{"formula": "Pb2CuO2F2", "sg": "No. 69", "xc": "r2SCAN", "a [angstrom]": 5.616, "lattice constant b [angstrom]": 5.623, "lattice parameter c [angstrom]": 13.38, "mass per unit volume [g/cm^3]": 8.617, "average nearest-neighbor distance [angstrom]": 2.299, "Pb–neighbour distance averaged over the 8 closest atoms [angstrom]": 2.598}
{"formula": "Rb2PBr5", "sg": "I4mm", "case": "(100) surface, 11.6 Å film", "xc": "mBEEF", "remark": "doubtful: it includes the strain energy of another functional's geometry", "surface energy [J/m²]": 0.13}
{"formula": "Mg4Pt2PdAu", "sg": "No. 166", "xc": "PBEsol", "ΔEf [eV/atom]": -0.72}
{"formula": "GaAlSeS", "sg": "P3m1", "case": "sheet, 1 layer", "xc": "vdW-DF3-opt1", "remark": "doubtful", "electron affinity χ [eV]": 3.62}
{"formula": "Hf4ZrTiN6", "sg": "P3", "case": "neutral N interstitial, 36-atom cell", "xc": "r²SCAN+D3(BJ)", "DOS within ~0.4 eV of EF [states/eV per atom]": 0.246}
{"formula": "GeBiTe3", "sg": "No. 162", "case": "2D form, 4-layer", "xc": "r²SCAN+D3(BJ)-ATM", "electron affinity χ [eV]": 4.34}
{"formula": "V2MoFe", "sg": "No. 225", "case": "Mn_Fe, 1 in every 8 substituted", "xc": "HSE06", "ΔE_sub [eV]": 0.26}
{"formula": "VCr (0 1 0)", "sg": "No. 65", "case": "8.3 Å slab", "xc": "LDA", "DOS within ~0.2 eV of EF [states/eV per atom]": 0.991}
{"formula": "Cr8Rh (1 0 1)", "sg": "No. 139", "case": "10.8 Å slab", "xc": "HISS", "calculated band gap Eg [eV]": 0.00}
{"formula": "BaMgH4", "sg": "No. 63", "xc": "r2SCAN", "volume per atom [Å3/atom]": 13.5}
{"formula": "HfTi5C3", "sg": "C2/m", "case": "Mo substituting for Hf, 1 in 4", "xc": "PET-MAD-S 1.6 (machine-learned potential)", "ΔE_sub [eV]": 0.32}
{"formula": "Mn2ZnC (11-20)", "sg": "No. 160", "case": "8.4 Å slab", "xc": "HSE06", "remark": "doubtful: it includes the strain energy of another functional's geometry", "surface energy [J/m²]": 1.73}
{"formula": "A15 Mo3Sn", "sg": "No. 223", "case": "Mn_Sn, 1 in every 8 substituted", "xc": "mBEEF", "DOS within ~0.4 eV of EF [states/eV per atom]": 0.555, "spin polarization near the Fermi level [%]": -1.30, "total spin magnetic moment of the cell [Bohr magnetons]": 3.492, "largest atomic spin magnetic moment [Bohr magnetons]": 3.552}
{"formula": "CsKO2", "sg": "No. 15", "case": "neutral v_Cs, 32-atom supercell", "xc": "r2SCAN", "total spin magnetic moment of the cell [Bohr magnetons]": 1}
{"formula": "Sc2SnO2", "sg": "No. 139", "xc": "PBEsol", "DOS within ~0.2 eV of EF [states/eV per atom]": 0.202}
{"formula": "Sr2CaAu", "sg": "No. 63", "case": "Y_Ca, 1 in every 6 substituted", "xc": "HSE06", "remark": "doubtful: it includes the strain energy of another functional's geometry", "ΔE_sub [eV]": 0.49}
{"formula": "cesium hexafluoroiodate(V) (CsIF6)", "sg": "No. 148", "xc": "PBEsol", "bulk elastic modulus [GPa]": 9}
{"formula": "orthorhombic cobalt diselenide", "case": "Mg_Co, 1 in every 8 substituted", "xc": "HSE06", "remark": "doubtful: this method may have relaxed the cell to another structure than the given one", "DOS within ~0.4 eV of EF [states/eV per atom]": 0.481}
{"formula": "Mn8N", "case": "(111) film, about 8 Å thick", "xc": "HSE06", "calculated band gap Eg [eV]": 0.00}
{"formula": "Ba2IrO6", "sg": "No. 186", "case": "Pt_Ir, 1 in every 4 substituted", "xc": "r2SCAN", "DOS within ~0.4 eV of EF [states/eV per atom]": 0.641}
{"formula": "NaBeSb (11-20)", "sg": "No. 194", "case": "6.2 Å slab", "xc": "r2SCAN", "electron affinity χ [eV]": 3.45}
{"formula": "CaYNi2As2", "sg": "No. 164", "case": "neutral v_Ca, 24-atom supercell", "xc": "mTASK", "DOS within ~0.4 eV of EF [states/eV per atom]": 0.602}
{"formula": "RaCd2P2", "sg": "No. 164", "xc": "r²SCAN+SOC", "calculated band gap Eg [eV]": 0.94}
{"formula": "BaSr2Sc2O6", "sg": "No. 139", "case": "neutral Sr_i, 33-atom supercell, referenced to the pure elements", "xc": "MS1", "remark": "doubtful: it includes the strain energy of another functional's geometry", "formation enthalpy [eV]": 5.38}
{"formula": "Sn3Te4", "sg": "R-3m", "case": "neutral Te interstitial, 28-atom cell, Sn-rich", "xc": "vdW-DF2", "remark": "doubtful", "formation enthalpy [eV]": 0.61}
{"formula": "La8Ag6CuAu", "sg": "No. 139", "xc": "PET-OMat-S (machine-learned potential)", "polycrystalline transverse sound velocity [km/s]": 1.574, "elastic Debye temperature θD [K]": 174.0}
{"formula": "MgCd5Te6", "sg": "No. 115", "case": "neutral Mg_Cd (site 1 of 3), 24-atom supercell, referenced to the pure elements", "xc": "r²SCAN+D3(BJ)", "formation enthalpy [eV]": -1.01}
{"formula": "Sr5N2Se2", "sg": "C2/m", "case": "(100) surface, 11.5 Å film", "xc": "r2SCAN", "electron affinity χ [eV]": 2.17}
{"formula": "SnMoSe4", "case": "Cl substituting for Se (next to 2 Mo and 1 Sn) in a sheet, 1 in 24", "xc": "PBEsol", "ΔE_sub [eV]": -0.76}
{"formula": "TaMo3S7Se", "sg": "No. 156", "case": "As_S (site 3 of 7), 1 in every 28 substituted", "xc": "LDA", "remark": "doubtful: it includes the strain energy of another functional's geometry", "ΔE_sub [eV]": 2.62}
{"formula": "ZrPt6Sn", "sg": "No. 123", "xc": "r²SCAN+SOC", "DOS within ~0.4 eV of EF [states/eV per atom]": 0.292}
{"formula": "AgCu2", "sg": "No. 139", "xc": "BEEF-vdW", "DOS within ~0.4 eV of EF [states/eV per atom]": 0.279}